1. 2H-molybdenum diselenide, cadmium substituting for molybdenum (Cd_Mo): r2SCAN+rVV10 shortest Cd–Se separation, defect charge +1 2.69 Å, cadmium displacement from the lattice site in the +1 charge state 0.18 Å
2. V_O near the a-SiO2/1L-MoS2 interface, 6.5 Å from interface 2 in a-SiO2, coordinated by 2 Si: HSE06+D3(BJ) (remark: one site in one model; one charge is only metastable; a nearby site is lower; a lower state of another sort isn't counted; not converged with the cell's size; this method missed its lab check) Et − EV (+1/0, ML MoS2) -2.19 eV, adiabatic (+1/0) trap level below the monolayer MoS2 conduction band 4.31 eV, ε(+1/0) − E_VBM, a-SiO2 0.55 eV, CTL (+1/0) depth below the a-SiO2 CBM 6.92 eV
3. m-hafnium oxide, tantalum-calcium pair (Ta_Hf–Ca_Hf), charge 0, spin 1/2, about C1 symmetry, nucleus: Ca with 7 O at 2.25 to 2.37 Å, part of the defect, 2.35 Å from the atom with the most spin: PBEsol on HSE06 geometries (remark: this charge is never the stable one; the isotropic part lacks core polarization) isotropic ⁴³Ca hyperfine coupling a -7.04 MHz, anisotropic ⁴³Ca hyperfine constant b (A∥ = a + 2b) -2.49 MHz
4. F adatom on freestanding monolayer 2H-WS2 under 2% biaxial tensile strain: HSE06 hybrid DFT (remark: such sites, shapes and spins missed their lab check) total magnetic moment (spin only) in charge state +1 0.0 μ_B, distance from F to the nearest S atom, charge state q = +1 1.58 Å, F atom height h relative to the outer atomic plane of the sheet at charge +1 1.38 Å, Bader charge on F (q = +1) -0.67 e, total magnetic moment (spin only) in charge state 0 1 μ_B, distance from F to the nearest S atom, charge state q = 0 1.85 Å
5. interstitial O near the Si(001)/Si2N2O interface, on the a-Si2N2O side, 4.4 Å from interface 1, bonds to Si: 2 at charge 0, 3 at charge -2: HSE06 hybrid DFT (remark: one site in one model; one charge is only metastable; includes a wider rearrangement of the stack; this method missed its lab check; includes rebonding) mass-weighted displacement ΔQ between charge states 0 and -1 14.3 amu^½ Å
6. amorphous In-Ga-Zn-O (In:Ga:Zn = 2:1:2), O atom (bonded to 2 In and 1 Zn; 1.98 Å from the defect) at interstitial H (charge +1; as a hydroxyl; nearest metals Zn at 2.4 Å, Zn at 2.5 Å, Zn at 2.5 Å, In at 2.6 Å and In at 3.0 Å): LAK on r2SCAN geometries (remark: such values missed their lab check; a learned potential made the glass; includes a lasting rearrangement of the glass) ¹⁷O quadrupolar coupling constant C_Q 4.62 MHz
7. adsorbate-free Ru(0001), band of the W-C stretch of C bonded to O and W (2 modes per cell) at the reacting site before the step W(CO)5* → W(CO)4* + CO* (earlier: W(CO)6 dissociates at its bond to CO), lateral cell size 1.0 nm²: rev-vdW-DF2 average bond length for the stretching mode 2.059 Å
8. rutile germanium dioxide (space group P42/mnm), interstitial tantalum diffusion, path: the lowest for long-range travel along one line, charge +3: HSE06 hybrid DFT (remark: not checked against measurements) migration energy barrier 3.02 eV
9. amorphous In-Ga-Zn oxide (In:Ga:Zn = 1:2:1), O atom (bonded to 1 In, 2 Ga and 1 Zn; 2.67 Å from the defect) at an O vacancy holding one H (charge -1; as H on metal; the missing O was bonded to 1 In and 2 Ga; nearest metals Ga at 1.7 Å, Ga at 2.1 Å, Ga at 2.5 Å, In at 3.2 Å and In at 3.4 Å): r2SCAN meta-GGA (remark: not checked against measurements; a learned potential made the glass; metals trap two of the electrons, and in HSE06 such forms are almost never as stable as charge +1; includes a lasting rearrangement of the glass; without the cell's charged background, about 0.2 eV higher per unit of positive charge; with the core hole its sign may differ) initial-state ΔBE(O 1s) vs. the O mean in the defect-free film -0.38 eV, O 1s BE shift (initial state only, same atom, defective minus pristine) -0.11 eV
10. non-crystalline In-Zn oxide of metal composition In:Zn = 1:5, O atom (bonded to 4 Zn at 1.96 to 2.08 Å) (the higher in coupling of 2 such), pristine, quenched model 5: LAK on r2SCAN geometries (remark: such values missed their lab check; a learned potential made the glass) ¹⁷O quadrupolar coupling constant C_Q -2.07 MHz
11. MgZnO2 (space group Pmc21), Fe on Mg's site, an ordered alloy, with the pure elements as reservoirs: HSE06 hybrid DFT (remark: a hybrid suits this metal reservoir poorly; not checked against measurements) formation energy for EF in the middle of the band gap 1.37 eV, thermodynamically stable charge state at EF = E_VBM + Eg/2 1 e, E_f(q = +1, EF = E_VBM) -0.57 eV, E_f(q = 0, EF = E_VBM) 2.46 eV
12. ligand-exchange pathway from HfH2F2 + AlH3 to HfH3F + AlH2F in the gas phase: collision-limit rate theory on PW6B95-D3(BJ)//ωB97X-D3(BJ) (remark: not checked against measurements; no saddle was found, and the real rate may be far lower; the pair may be trapped as a complex) log10 of the upper-bound bimolecular rate constant in cm³/(molecule·s) at 100 °C (high-pressure limit) -16.8, log10 of the upper-bound bimolecular rate constant in cm³/(molecule·s) at 200 °C (high-pressure limit) -15.1, log10 of the upper-bound bimolecular rate constant in cm³/(molecule·s) at 300 °C (high-pressure limit) -14.0, log10 of the upper-bound bimolecular rate constant in cm³/(molecule·s) at 400 °C (high-pressure limit) -13.2
13. OH-terminated α-cristobalite SiO2(101) with 4.9 single Si-OH groups per nm², band of the O-H stretch of OH bonded to Hf and Si (one mode per cell) at the reacting site after the step O-H* + Hf(OEt)4 → O-Hf(OEt)3* + EtOH, lateral cell size 1.6 nm²: rev-vdW-DF2 (remark: not checked against measurements; the product may have lower forms) out-of-plane IR intensity per cell 20 km/mol
14. amorphous Ga-Zn oxide (Ga:Zn = 5:1), Zn atom (bonded to 3 O; 3.92 Å from the defect) at an O vacancy holding one H (charge +1; as H on metal; the missing O was bonded to 3 Ga; nearest metals Ga at 1.7 Å, Ga at 1.8 Å, Ga at 2.6 Å, Ga at 3.3 Å and Ga at 3.4 Å): r2SCAN meta-GGA (remark: such values missed their lab check; a learned potential made the glass; includes a lasting rearrangement of the glass) C_Q(⁶⁷Zn) 34.3 MHz, electric field gradient asymmetry parameter 0.87
15. 4H-silicon carbide, magnesium-magnesium pair (Mg_Si–Mg_Si), 4H polytype, charge -1, spin 3/2, on the hexagonal site of Si and the quasi-cubic site of Si, about C1 symmetry, nucleus: C with 3 Si at 1.85 to 1.87 Å and 1 Mg at 2.17 Å, 3.52 Å from the atom with the most spin: r2SCAN on HSE06 geometries (remark: in a test radical the isotropic part was over 25% off the all-electron value) A_iso(¹³C) 25.9 MHz, ¹³C anisotropic hyperfine parameter b (A∥ = a + 2b) 16.4 MHz
16. adsorbate-free Mo(110), surface Mo atom (bonded to 10 Mo, and to 2 C of the adsorbate; 0.1 Å above the adsorbate-free surface's top heavy atom; one of 2 alike) beside intact adsorbed (benzene)(1,3-cyclohexadiene)ruthenium, adsorbed at an areal density of 0.89/nm²: PBEsol ΔSCF on r2SCAN+rVV10 geometries (remark: its lab check passed, but had no case like this; partly dissociated, with a bond stretched by over 18%) binding energy of the Mo 3d5/2 photoemission line (zero at the Fermi level, calibrated using one measured line) 227.67 eV, Mo 3d5/2 CLS relative to the substrate component -0.23 eV
17. β-Si3N4 (0001) surface without adsorbates, C atom (bonded to H, 2 C and Pt; one of 2 alike) of intact adsorbed Pt(MeCp)Me3, adsorbed at an areal density of 0.67/nm²: r2SCAN ΔSCF on r2SCAN+rVV10 geometries (remark: its lab check passed, but had no case like this; the surface is metastable, as it has a lower form; partly dissociated, with a bond stretched by over 18%; at best metastable, as a reacted form is lower) C 1s binding energy (referenced to the vacuum level of the adsorbate-free surface, calibrated to one measured line) 290.14 eV
18. c-boron nitride, manganese substituting for boron (Mn_B), charge -1, spin 5/2, about Td symmetry, nucleus: Mn with 4 N at 1.86 Å, part of the defect and with the most spin: HSE06 hybrid DFT (remark: transition-metal guests' couplings missed their lab check; the orbital term is left out, and may be large) smallest-magnitude principal value of the ⁵⁵Mn hyperfine tensor -81.9 MHz, ⁵⁵Mn principal hyperfine coupling constant of intermediate magnitude -81.9 MHz, strongest principal component of the manganese-55 hyperfine interaction -81.9 MHz, core-polarisation part of the ⁵⁵Mn Fermi contact term -199 MHz
19. W(c-CCHCHCHCHCH)(C6H6)* → W(C6H6)* + c-CCHCHCHCHCH* on W(110): optB88-vdW//rev-vdW-DF2 (remark: the same calculation in rev-vdW-DF2 missed its lab check; an adsorbate's ring lies on the surface, and has nearly left its metal) Ea from the adsorbed reactant 0.84 eV
20. aqueous cleavage of the Si-O bond of Si(CH2NH2)(OH)2-OSiH3 (a cluster model of a low-k film or a silane's monolayer) by H3PO4, 3 added explicit waters, c(etchant) = 1 mol/L, along the associative path: ωB97M-V/SMD//B3LYP-D4 (remark: this method missed its lab check) gas-phase electronic contribution to ΔG‡ at 25 °C 75.0 kJ mol⁻¹, implicit solvation term in ΔG‡ (25 °C) -22.9 kJ mol⁻¹, ΔZPE‡ at 25 °C -8.4 kJ mol⁻¹, ΔH‡_thermal (25 °C, excl. ZPE) -1.9 kJ mol⁻¹, −TΔS‡ at 25 °C 8.1 kJ mol⁻¹
21. the reaction Al(CH3)3Cl* → Al(CH3)2Cl* + CH3* on Al-terminated NiAl(100): r2SCAN+rVV10//rev-vdW-DF2 (remark: the same calculation in rev-vdW-DF2 missed its lab check; a bond is so stretched that an adsorbate may be little more than its pieces; the top lies below the separated reactants or products) Ea from the adsorbed reactant -0.03 eV
22. a-Al2O3 between two TaN(001) contacts, O atom (bonded to 1 Al at 1.71 Å and 1 Ta at 1.90 Å with an angle of 139°; 2.0 Å into the amorphous Al2O3 from the electrode's outer plane) in a stack: PBEsol ΔSCF on r2SCAN geometries (remark: atoms' shifts narrowly missed their lab check; one small model of the interface; the stack has a lower, rebuilt form; the oxide's binding energies are probably too high) O 1s CEBE (zero at EF, scale calibrated to one measured line) 530.92 eV
23. SiO2 on (11-20) 4H-SiC, O atom (bonded to 2 Si at 1.63 Å with an angle of 131°; 2.2 Å from the defect's centre; 0.8 Å into the 4H-SiC from the interface) at a Si vacancy (charge -1; spin moment 1 μB; 2.2 Å into the 4H-SiC from the interface) in a stack: PBEsol ΔSCF on HSE06 geometries (remark: atoms' shifts narrowly missed their lab check; one small model of the interface; the mean of any spin-split line; includes a wider rearrangement of the stack; atoms move off their sites; includes this model's interface dipole) O 1s binding energy shift relative to the average inside the defect-free amorphous SiO2 -1.36 eV
24. HZO (space group Pc), oxygen self-interstitial (O_i), N↑ − N↓ equivalent to 0 μB at q = 0 and 1 μB at q = -1: r2SCAN meta-GGA (remark: a lower electronic state was found; one charge is never the lowest (negative U); the host also self-traps holes; such barriers missed their lab check, and real ones can be far lower) height of the crossing point above the initial-state minimum in the configuration coordinate diagram, hole capture at q = -1 0.02 eV
25. Re (space group P63/mmc), C trapped at a vacancy, C next to 5 Re, including the vacancy's formation, C taken from CH4 with release of H2: PBEsol on rescaled r2SCAN geometries (remark: not checked against measurements) solution energy without ZPE correction 4.39 eV, zero-point-corrected dissolution energy (zero-point term from r²SCAN) 3.85 eV
26. amorphous In-Ga-Zn-O (In:Ga:Zn = 3:1:1), In atom (bonded to 6 O; 2.49 Å from the defect) at an O vacancy (charge +2; the missing O was bonded to 2 In and 1 Ga; nearest metals Ga at 1.8 Å, In at 2.0 Å, In at 2.5 Å, In at 3.4 Å and Zn at 3.5 Å): r2SCAN meta-GGA (remark: such values missed their lab check, which had only other elements; a learned potential made the glass; includes a lasting rearrangement of the glass) C_Q (e²qQ/h) of ¹¹⁵In 171 MHz, electric field gradient asymmetry parameter 0.23
27. 3C-SiC (space group F-43m) doped with 1.5×10²¹ cm⁻³ O occupying 3.12% of the Si sites, neutral dopants in a periodic supercell, undoped r2SCAN lattice parameters, C2v site symmetry, without SOC: r2SCAN meta-GGA (remark: not checked against measurements) root-mean-square matrix element for electron scattering by dopants, multiplied by the cell volume, at wavevector transfer 1.44 Å⁻¹ and 0.00 eV from the band edge 29 eV Å³
28. transition state of the gas-phase oxygen transfer Cu(acac) + N2O → CuO(acac) + N2, triplet path, step 2 of 2; acac: acetylacetonate: ωB97X-D3(BJ) interatomic distance R(N-O) for the bond cleaved during the reaction 1.55 Å, N–O Mayer BO (bond cleaved in the reaction) 0.74, r_Cu–O (bond formed during the reaction) 1.85 Å, Mayer bond order for the copper–oxygen bond established in the course of the reaction 0.82
29. bare WC(0001), ending in W, ordered monolayer of the carboxylic acid C7H6O2 (R-COOH → RCOO* + ½ H2, R = phenyl), coverage 3.9 molecules nm⁻², 2 per surface cell: rev-vdW-DF2 (remark: this kind of calculation missed its lab check; such tilts were far too large; a carboxylate has bent over, and binds through its carbon too; a ring has leant over, and binds through its carbons) average angle between the molecular tails and the surface normal 40.5 degrees
30. hydroxylated wurtzite ZnO(0001), with 5.6 bridging OH per nm², surface O atom (bonded to H and Zn, and to Sn of the adsorbate; 0.7 Å above the adsorbate-free surface's top heavy atom) beside the adsorbed product of the step O-H* + Sn(OMe)4 → O-Sn(OMe)3* + MeOH, coverage 0.92 per nm²: r2SCAN ΔSCF on r2SCAN+rVV10 geometries (remark: its lab check passed, but had no case like this; the slab has an unscreened polarization field; the slab's own field lowers the top's lines by roughly 0.2 eV against the substrate's; the product may have lower forms) O 1s binding energy (referenced to the vacuum level of the adsorbate-free surface, calibrated to one measured line) 535.27 eV, O 1s CLS relative to the substrate component 1.99 eV, initial-state O 1s chemical shift referenced to the substrate signal 0.93 eV
31. the gas-phase oxidative addition Mo(EtCp)2 + SiH4 → MoH(EtCp)2(SiH3): ωB97X-D3(BJ) Mo Hirshfeld charge (product) 0.32 e
32. alpha-Al2O3 (space group R-3c), F on O's site next to Hf on Al's site, charge -1, spin 1/2, about C1 symmetry, nucleus: F with 1 Al at 1.76 Å and 1 Hf at 2.11 Å, part of the defect, 2.11 Å from the atom with the most spin: PBEsol on HSE06 geometries local spin population from Voronoi analysis 0.068 electrons